Calculated properties

B3LYP-D4/C-PCM run on TS2 of HCl-mediated Ti-N bond scission in aqueous solution for the Ti(OH)3-NH2 cluster (oxidised Ti nitride surface model), 3 further explicit waters, etchant at 1 mol/L, its parts already together, a path on which the metal first binds the new group; at this point: Ti-N breaks finished: Ti–N(leaving group) distance = 2.966 Å, absolute value of the imaginary frequency = 142 1/cm
B3LYP-D4/C-PCM run on first transition state in the aqueous cleavage of the Ti-N bond of Ti(OOH)(OH)2-NHTi(OH)3 (a cluster model of titanium nitride in peroxide) by HF, 3 further explicit waters, etchant at 1 mol/L, a path on which the metal first binds the new group; at this point: Ti-F forms finished: Ti–N(leaving group) distance = 2.109 Å, absolute value of the imaginary frequency = 106 1/cm, incipient Ti–F bond length = 2.757 Å, angle between the incoming and leaving groups at the reaction center = 92 degrees
B3LYP-D4/C-PCM run on second transition state in the aqueous cleavage of the Ti-N bond of TiF3-NH2 (a cluster model of the oxidised surface of a nitride of Ti) by H2O2 (keeping its O-O bond), 3 further explicit waters, etchant at 1 mol/L, a path on which the metal first binds the new group; at this point: 3 H transfers finished: Ti–N(leaving group) distance = 2.245 Å, absolute value of the imaginary frequency = 542 1/cm
ωB97X-D3(BJ) run on the gas-phase protolysis Ti(N(CH3)2)3Cp + N2H4 → Ti(N(CH3)2)2(NH2NH)Cp + HN(CH3)2 finished: length of the reacting Ti–N bond in the first reactant = 1.91 Å, BO_Mayer(Ti–N) of the reacting bond in reactant 1 = 1.00, Hirshfeld atomic charge on titanium in reactant 1 = 0.44 e, reacting H-N bond distance in reactant 2 = 1.02 Å, Mayer bond order of the reacting H-N bond in the second reactant = 0.99